Crystal & Space group & Case & Functional & Result \\
\hline
PbZrO4 & I41md & electrons & r2SCAN+SOC & thermoelectric power at 900 K and a carrier density of 1e+18 cm⁻³ -486 μV K⁻¹; thermoelectric power at 900 K and a carrier density of 1e+19 cm⁻³ -291 μV K⁻¹; thermoelectric power at 900 K and a carrier density of 1e+20 cm⁻³ -122 μV K⁻¹ \\
LaBiO3 & Pnma & holes & r2SCAN+SOC & thermoelectric power at 900 K and a carrier density of 1e+18 cm⁻³ 676 μV K⁻¹; thermoelectric power at 900 K and a carrier density of 1e+19 cm⁻³ 478 μV K⁻¹; thermoelectric power at 900 K and a carrier density of 1e+20 cm⁻³ 283 μV K⁻¹; thermoelectric power at 900 K and a carrier density of 1e+21 cm⁻³ 113 μV K⁻¹ \\